DFT results

rubidium nickel chloride (P63/mmc) by DFT-HSE06 → magnetization M 0.40 μB/atom